DFT results

At the transition-state theory on optB88-vdW//r²SCAN+rVV10 level, MoCl5 adsorbed on a full inhibitor layer of butyltrihydroxysilane (bound by Si(nBu)(OH)3 → SiC4H11O3* + ½ H2; 5.4 per nm²) on bare W(110) surface (1.48 nm² cell, gas at 10 Pa) (remark: not checked against measurements; each molecule is taken to wait as the bound ion; the adsorbed precursor is ionized, so this holds only at about one per cell; with estimated vibrations) shows a log10(equilibrium coverage) of the molecularly adsorbed species at 400 °C, as a fraction of sites and with reactions neglected of -0.4.
At the ωB97M-V//ωB97X-D3(BJ) level, the gas-phase dissociation InMe2(dmp)⁺ → InMe2 + dmp⁺ (rearranged) (dmp: 3-dimethylaminopropyl) (remark: not checked against measurements) shows an energy of dissociation at 0 K of 1.18 eV.
At the r²SCAN+rVV10 level, tetragonal (P42/nmc) HfO2 with Al on 6.25% of the cation sites and F on 3.12% of the anion sites (stress-free, one quasi-random Hf30Al2O62F2 cell) (remark: not checked against measurements) shows a pseudocubic short-axis length of 5.033 Å, a middle pseudocubic lattice parameter of 5.042 Å and a longest pseudocubic lattice parameter of 5.185 Å.
At the PBE0-D3(BJ) on r²SCAN+rVV10 geometries level, the reaction Si-O + H2O → Si-OH + H-O of one molecule with one Si-O bond in amorphous Na₂Si₂O₅ network (at one 1.58 Å bond picked as typical, with the attacked Si bonded to 4 O, and the leaving O to 1 Si and 3 Na at angles of 92°, 108° and 132° to the bond) (remark: barely checked against measurements; a learned potential made the glass; other bonds change too; probably about 0.2 eV too low, to judge by coupled cluster on molecules; the search is unsure in glasses with a metal; the attacked bond doesn't fully break) shows a transition state energy ETS (referenced to the free gas and pristine glass) of 1.07 eV.
At the RPBE//rev-vdW-DF2 level, atomic H coadsorbed with 9.8 preadsorbed O atoms per nm² on Ru(0001) (1.02 nm² cell) (remark: the same calculation in rev-vdW-DF2 missed its lab check on clean surfaces) shows a H₂(g)-referenced formation energy of -0.04 eV and a shift in adsorption energy vs. the clean surface (positive if weaker) of 0.43 eV.
According to LDA on r²SCAN+rVV10 geometries, a free-standing Hf₀.₅Zr₀.₅O₂ slab (parent phase: polar orthorhombic Pca21, orientation: (011), cation layers: 8) (polar axis c, Hf and Zr in alternate planes, with 1 × (3 O replaced by 2 N) on each face per 37 Å² cell) (remark: not checked against measurements) has a parent-crystal ΔE vs. bulk monoclinic (P21/c) of 43.3 meV per cation and a vacuum level difference between the polar faces (positive minus negative) of -0.51 eV.
According to HSE06 (partly with r²SCAN force constants) + T-matrix and Boltzmann transport, W at an interstitial site (Wᵢ) in wurtzite AlN (neutral, averaged over directions) (remark: the same calculation in r2SCAN missed its lab check; from a small supercell, whose images affect the defect strongly) has a critical defect density nc for a 10% loss of lattice thermal conductivity (LTC) at room temperature of 1.6e+18 per cm³ and a critical defect density nc for a 50% loss of lattice thermal conductivity (LTC) at room temperature of 2.2e+19 per cm³.
According to ωB97M-V//r²SCAN+rVV10 with a CCSD(T) cluster correction, the etch step (*Si)2(*SiH)SiH + H2O(g) → (*Si)2(*SiH)Si(OH) + H2(g) (H2O replacing H) on Si(100)-(2×1) passivated with one H per dimer atom (two per dimer) (1.18 nm² cell) (remark: r2SCAN+rVV10 missed its lab check on barriers) has an Ea from the adsorbed state of 1.91 eV, a transition-state energy relative to the separated reactants of 1.66 eV, a reverse activation energy from the adsorbed products of 2.27 eV and a max_(i<j) (Ej − Ei) along the reaction path, including desorption of 1.91 eV.
At the RPBE//rev-vdW-DF2 level, the reaction Co(iPr-amd)2(g) + Al(C2H5)3(g) → CoAl(s) + 2 CH3CN(g) + 8 C2H4(g) + 2 HCN(g) + 9/2 H2(g) (iPr-amd: N,N'-diisopropylacetamidinate) (remark: this method missed its lab check, putting depositions too far uphill) shows a reaction energy without zero-point or thermal corrections of 8.27 eV, a reaction free energy at 200 °C with each gas at 1 bar of -3.82 eV, a reaction free energy at 300 °C with each gas at 1 bar of -5.95 eV and a reaction free energy at 400 °C with each gas at 1 bar of -8.08 eV.
At the PBEsol on r²SCAN+rVV10 geometries level, perovskite-phase SrHfO₃ ((001) film at 0% biaxial strain, space group Pnma, pseudocubic axes a ≤ b) (remark: not checked against measurements) shows a mean Born effective charge Z*aa of O of -2.75 e, a bb component of the Born effective charge tensor averaged over O sites of -2.73 e and a Born effective charge along c averaged over all O ions of -2.75 e.
At the r²SCAN level, the F-O pair (Fᵢ–Oᵢ) in zinc-blende SiGe (an ordered alloy, charge -1, Cs symmetry, local vibrational mode: the 6th highest of 7 found about its light atoms, in a phonon gap) (remark: the defect has a further local mode, which wasn't calculated) shows a fraction of the mode's kinetic energy on a nearby Ge atom (larger contribution of 2 such atoms) of 0.22, a fractional contribution of the defect's fluorine atom to the kinetic energy of the mode of 0.20, a fractional contribution of a nearby germanium atom to the kinetic energy of the mode (lesser of 2 such contributions) of 0.11, a fractional contribution of the defect's oxygen atom to the kinetic energy of the mode of 0.04, a kinetic energy fraction of the mode localized on a Ge neighbor at 1.81 Å from the defect O of 0.04 and a kinetic energy fraction of the mode localized on a Si neighbor at 1.63 Å from the defect O of 0.03.
At the DD-RSH-CAM level, substitutional Mo on the Si site (Mo_Si) in Si₂ON₂ in Cmc2₁, No. 36 (remark: less sure for a partly filled d or f shell; the host's gap may be too wide) shows a (2+/1+) thermodynamic transition level above the valence band edge of 1.55 eV, a (2+/1+) thermodynamic transition level below the conduction band edge of 6.55 eV, a (1+/0) thermodynamic transition level above the valence band edge of 2.97 eV, a (1+/0) thermodynamic transition level below the conduction band edge of 5.14 eV, a (0/1-) thermodynamic transition level above the valence band edge of 5.65 eV and a (0/1-) thermodynamic transition level below the conduction band edge of 2.45 eV.